First-principles data

* TaTiSi2 (R-3m): PET-MAD-S 1.6 (machine-learned potential) K0 139 GPa
* Hg3ZnTe4 (Pc): DFT-PBEsol energy relative to the I4̄2m ordering 4.168 meV atom⁻¹
* Mo₃RuIrPt intermetallic (Amm2, no. 38), +2.4% uniaxial deformation along [001], cell otherwise fixed: DFT-PBEsol density of states N(E) averaged over approximately EF ± 0.4 eV 0.802 states/eV per atom, uniaxial stress (tension positive) 10.60 GPa
* aluminum gallium tungsten oxide AlGaWO₆ (P3̄1c, no. 163): DFT-r2SCAN V/N 10 Å3/atom
* lanthanum titanium zirconium oxide La₄TiZrO₁₀ (Amm2, no. 38): DFT-r2SCAN formation enthalpy -3.6 eV per atom
* inverse spinel TiMg₂O₄ (Imma, no. 74), under biaxial strain of -3% in the (010) plane: rigid-ion Morse (force field) strain energy per atom 18.73 meV atom⁻¹, mean biaxial stress (tension positive) -9.350 GPa
* ScGeTe₄ (Cmc2₁, no. 36), at 3 gigapascals: rev-vdW-DF2 density of states N(E) averaged over approximately EF ± 0.4 eV 0.419 states/eV per atom
* GaB2As3 (P63mc), -1% biaxial strain in the (0001) plane: DFT-PBEsol V/N 16 Å3/atom
* TaVGe (I4/mmm): PBEsol+DMFT theoretical bandgap energy 0.0 eV
* C₁₂H₉NOS₂ (P2₁/c, no. 14), at 2 gigapascals: SCAN+rVV10 hole eff. mass (directional harmonic avg.) 1.450 m₀
* VPtS3Se (Pm): rev-vdW-DF2 density of states N(E) averaged over approximately EF ± 0.2 eV 0.328 states/eV per atom, spin polarization near the Fermi level 59.38 %, max. atomic spin moment ms 0.991 μ_B
* RbKGeF6 (P312): PBE0 theoretical minimum direct energy gap 8.932 eV